formula & symmetry & case & functional & remark & binding energy E$_b$ of the defect pair (negative for attraction) [eV] \\
\hline
Al$_{22}$Ga$_2$Hf$_9$Sc$_3$ & P1, triclinic & closely spaced impurity pair & DFT (r2SCAN) & doubtful: the reference from which the result counts may be unsound & -0.030 \\
ordered Mg$_{0.25}$Zn$_{0.625}$Cd$_{0.125}$Se & P$\bar{4}$2m, tetragonal & middle impurity pair & DFT (r2SCAN) & - & -0.045 \\
Al$_8$NbPt$_6$ & Cm, monoclinic & closely spaced impurity pair & HSE03 & doubtful: it includes the strain energy of another functional's geometry & -0.605 \\
AsNb$_5$Te$_2$ & Pm, monoclinic & distant dopant pair & hybrid DFT (HSE06) & doubtful: it includes the strain energy of another functional's geometry & -1.192 \\
Ga$_8$Ru$_3$Sc$_3$Zn & R3m, rhombohedral & middle impurity pair & hybrid DFT (HSE06) & doubtful: it includes the strain energy of another functional's geometry & 0.272 \\
Fe$_4$P$_{10}$Se$_2$Y & Imm2, orthorhombic & closely spaced impurity pair & BEEF-vdW & doubtful: it includes the strain energy of another functional's geometry & 0.709 \\
Ag4In2B2PSe7 & P1 & far pair & PET-OMAD-S (machine-learned potential) & - & 0.207 \\
ordered TiTa$_{0.5}$Nb$_{0.5}$Al$_5$Hg & Pmm2, orthorhombic & closely spaced impurity pair & mBEEF & doubtful: it includes the strain energy of another functional's geometry & -0.777 \\
Al$_{25}$P$_{27}$Te$_2$ & Cm, monoclinic & closely spaced impurity pair & optPBE-vdW & doubtful & -0.856 \\
B$_{15}$GeMg$_4$ & P1, triclinic & distant dopant pair & DFT (r2SCAN) & doubtful: the reference from which the result counts may be unsound & -1.726 \\
As$_{10}$Au$_3$Ba$_6$Cu$_9$Zn$_2$ & P1, triclinic & middle impurity pair & DFT (PBEsol) & doubtful & 0.275 \\
Ge$_6$SbSc$_9$ & P$\bar{6}$, hexagonal & closely spaced impurity pair & hybrid DFT (HSE06) & doubtful: it includes the strain energy of another functional's geometry & 0.488 \\
C$_7$Hf$_8$NZr$_2$ & Cc, monoclinic & distant dopant pair & PET-MAD-S 1.6 (machine-learned potential) & - & 0.008 \\
AlCa$_2$Sc$_2$Zn$_7$ & Cmm2, orthorhombic & closely spaced impurity pair & MS-PBEl & doubtful: it includes the strain energy of another functional's geometry & 0.014 \\
Ir$_{11}$PdTa$_4$ & P4/mmm, tetragonal & middle impurity pair & DFT (PBEsol) & doubtful & 0.086 \\
Ag$_9$Cu$_2$Ti$_{16}$ & Fmm2, orthorhombic & middle impurity pair & hybrid DFT (HSE06) & doubtful: it includes the strain energy of another functional's geometry & -0.058 \\
Ta7MoSi4 & C2 & middle pair & hybrid DFT (HSE06) & doubtful: it includes the strain energy of another functional's geometry & -0.086 \\
N$_7$PTi$_5$Zr$_3$ & C222, orthorhombic & middle impurity pair & OFR2 & doubtful: it includes the strain energy of another functional's geometry & 0.732 \\
Sn4Si2Ge5N & Amm2 & far pair & DFT (PBEsol) & doubtful: the cells may differ in a second way, such as a distortion that only some of them made, so their differences needn't come from the stated change & 0.638 \\
AsCo$_6$P$_5$Ta$_3$ & C2/m, monoclinic & closely spaced impurity pair & HSE03 & doubtful: it includes the strain energy of another functional's geometry & -0.034 \\
HHf$_3$O$_8$Sr$_3$ & I4, tetragonal & distant dopant pair & DFT (LDA) & doubtful: it includes the strain energy of another functional's geometry & -0.146 \\
Br$_2$Nb$_6$Pd$_3$S$_{16}$ & P1, triclinic & distant dopant pair & optB88-vdW & doubtful: it includes the strain energy of another functional's geometry & -0.243 \\
In7GaGeP7 & P1 & middle pair & hybrid DFT (HSE06) & doubtful: it includes the strain energy of another functional's geometry & -0.030 \\
Cd$_9$Hg$_6$Se$_{13}$Te$_2$ & Cm, monoclinic & closely spaced impurity pair & r2SCAN+SOC & doubtful: it includes the strain energy of another functional's geometry & -0.084 \\
ClMo$_3$S$_7$Zr & P1, triclinic & closely spaced impurity pair & PET-OMAD-S (machine-learned potential) & doubtful: it includes the strain energy of another functional's geometry & 0.493 \\
CoGe$_6$Mg$_7$O$_{21}$ & P1, triclinic & distant dopant pair & DFT (PBEsol) & doubtful: the cells may differ in a second way, such as a distortion that only some of them made, so their differences needn't come from the stated change & -0.121 \\
Cd9Se3Te5S & P3 & far pair & DFT (LDA) & doubtful: it includes the strain energy of another functional's geometry & -0.036 \\
Ti6RuSi11 & P1 & close pair & MS-PBEl & doubtful: it includes the strain energy of another functional's geometry & -0.325 \\
Cd2Sn4Zn2O7N & P1 & far pair & DFT (LDA) & doubtful: it includes the strain energy of another functional's geometry & -0.397 \\
FeHg$_3$Se$_9$Zn$_5$ & Cm, monoclinic & closely spaced impurity pair & r2SCAN+rVV10 & doubtful: the cells may differ in a second way, such as a distortion that only some of them made, so their differences needn't come from the stated change & -0.180 \\
Ga11GeSe6S6 & P3 & middle pair & r2SCAN+D3(BJ) & - & -1.004 \\
Bi$_3$Cl$_2$Sb$_9$Se$_{10}$Te$_6$ & P1, triclinic & middle impurity pair & r2SCAN+D3(BJ)-ATM & doubtful: the cells may differ in a second way, such as a distortion that only some of them made, so their differences needn't come from the stated change & -0.062 \\